DFT results

an O vacancy with added F near the interface of amorphous SiO2 on amorphous InGaZnO4 (0.1 Å into the amorphous SiO2 from interface 2) was studied in HSE06 (remark: one site in one model; this method missed its lab check), where its isotropic In-115 hyperfine coupling of the atom with the most spin (charge state 0) equals 5763.3 MHz.